Within HSE06, Hf-site Ca in m-HfO2 (remark: the host may rearrange around Ca_Hf(0)) is found to have a M_tot (q = 0) of 0 μ_B.